{"formula": "LiTa4B5", "sg": "Cmcm", "case": "(010)-oriented surface", "xc": "r²SCAN", "surface energy γ [J/m2]": 2.64}
{"formula": "LaPt3Ga2", "sg": "P6/mmm", "xc": "r²SCAN", "magnetic moment per atom [Bohr magnetons per atom]": 0.00}
{"formula": "In4As3P", "sg": "P-43m", "xc": "r²SCAN", "V/N [Å^3/atom]": 27.7}
{"formula": "Rb3TaSe4", "sg": "Pmn2_1", "xc": "r2SCAN+rVV10", "formation energy per atom [eV per atom]": -1.31}
{"formula": "yttrium cyanamide", "sg": "C2/m", "case": "(010)-oriented surface", "xc": "r²SCAN", "surface energy γ [J/m2]": 0.64}
{"formula": "Mg2Ni3Cu", "sg": "R-3m", "xc": "r²SCAN", "formation energy per atom [eV per atom]": -0.14}
{"formula": "Ti2CSb2", "sg": "P-3m1", "xc": "r²SCAN", "formation energy per atom [eV per atom]": -0.62}
{"formula": "NiRh2Bi6", "sg": "Cm", "xc": "r²SCAN", "V/N [Å^3/atom]": 25.5}
{"formula": "K2Lu2HfO6", "sg": "C2/m", "xc": "HSE06", "theoretical E_g^dir [eV]": 5.79}
{"formula": "W2Re2O13", "sg": "C2", "xc": "r2SCAN+U+rVV10", "V/N [Å^3/atom]": 14.4}
{"formula": "Ni4Sn3Sb", "sg": "Pmm2", "xc": "r2SCAN+rVV10", "bulk elastic modulus [GPa]": 133}
{"formula": "Ag24RuSb7O32", "sg": "C2", "xc": "r²SCAN", "remark": "the magnetic order is undecided", "magnetic moment per atom [Bohr magnetons per atom]": 0.05}
{"formula": "Si2TeO7", "sg": "P-31c", "xc": "r2SCAN+U", "formation energy per atom [eV per atom]": -2.27}
{"formula": "Sc4Zr2Ti3Al19", "sg": "Pmmm", "case": "(001)-oriented surface", "xc": "r²SCAN", "surface energy γ [J/m2]": 1.29}
{"formula": "CaV2O6", "sg": "C2/m", "xc": "r2SCAN+U", "shear modulus μ [GPa]": 29, "E [GPa]": 69}
{"formula": "Cu2Zn3SiS6", "sg": "C2", "xc": "HSE06", "theoretical E_g^dir [eV]": 2.60, "calculated density [g cm⁻³]": 3.98, "E_compound − E_competing phases [meV/atom]": 28}